Computed values

dizirconium silicide (I4/mcm, No. 140), Zr_Si-V_Si pair / DFT-r2SCAN (remark: not checked against measurements; a lower path may exist; the path runs obliquely to this direction) / migration volume (in the basal plane) 13.2 Å³ / Vineyard attempt frequency (in the basal plane) 150 THz / magnitude of the saddle's imaginary frequency (in the basal plane) 4.5 THz